formula & symmetry & functional & atomic volume [A^3/atom] \\
\hline
Se$_4$SnSr$_3$ & Cmmm & TM & 30 \\